Calculated properties

At the HSE06 level, In4AsSb3 (R3m) shows a cell volume per atom of 33.4 Å^3/atom.
At the PBEsol level, platinum trifluoride (PtF₃) (R3̄c) shows a cell volume per atom of 13.9 Å^3/atom.
At the rVV10 level, ordered Sb₂Se₀.₅Te₂.₅ (R3̄m) shows a cell volume per atom of 33.1 Å^3/atom.
According to HSE06, Mo₃Cr (Immm) has a cell volume per atom of 14.4 Å^3/atom.
According to r2SCAN, BaSr3Co2Pd2N2 (Fmmm) (+1% biaxial strain in the (010) plane) has a cell volume per atom of 21.2 Å^3/atom.
According to HSE06, Ta₃Hg (Pm3̄n) has a cell volume per atom of 18.3 Å^3/atom.
According to PBEsol, AlPt5P (P4/mmm) has a cell volume per atom of 14.8 Å^3/atom.
According to optB88-vdW, Lu2PbI2 (R-3m) has a cell volume per atom of 34.6 Å^3/atom.
According to r2SCAN, MgZn4SeTe4 (R3m) has a cell volume per atom of 28.3 Å^3/atom.
According to HSE06, AgGaCl₃Br (P1) (+1% [100] uniaxial strain) has a cell volume per atom of 33.7 Å^3/atom.
At the PBEsol level, MgMoBr₆ (R3̄) shows a cell volume per atom of 26.2 Å^3/atom.
At the PBEsol level, BaSrZn₄In₂Ga₂ (Amm2) shows a cell volume per atom of 22.3 Å^3/atom.
According to PBEsol, Zn₃SeC₃ (P6̄m2) has a cell volume per atom of 12.7 Å^3/atom.
According to AM05, tetragonal copper cadmium germanium selenide (-3.6% biaxial strain parallel to (001)) has a cell volume per atom of 22.7 Å^3/atom.
At the optB88-vdW level, GaSb₃STe₅ (R3m) shows a cell volume per atom of 30.6 Å^3/atom.
At the LDA level, InB3P4 (R3m) (at 10 GPa) shows a cell volume per atom of 12.9 Å^3/atom.
According to PBEsol, SrYAl₄ (I4̄m2) has a cell volume per atom of 24.1 Å^3/atom.
At the PBEsol level, ordered Ta₁.₅Nb₀.₅W (P4/mmm) shows a cell volume per atom of 16.9 Å^3/atom.
At the PBEsol level, ordered InAs₀.₇₅Sb₀.₂₅ (P4̄m2) shows a cell volume per atom of 29.7 Å^3/atom.
At the LDA level, H₆O₂ICl (R3m) (remark: doubtful: it relaxed to a cell whose proportions differ from the given one's by over 8%) shows a cell volume per atom of 12.4 Å^3/atom.
At the r²SCAN+D3(BJ) level, Zr₃S₅Se (R3) shows a cell volume per atom of 23.3 Å^3/atom.
At the BEEF-vdW level, La₂PBr₂ (C2/m) shows a cell volume per atom of 33.3 Å^3/atom.
At the MACE-MPA-0 (machine-learned potential) level, Ba₃Au₂Cu₂As₄ (P3̄m1) shows a cell volume per atom of 26.1 Å^3/atom.
At the PBEsol level, Ba₂CuO₃ (Immm) (+0.5% [001] uniaxial strain) shows a cell volume per atom of 16.6 Å^3/atom.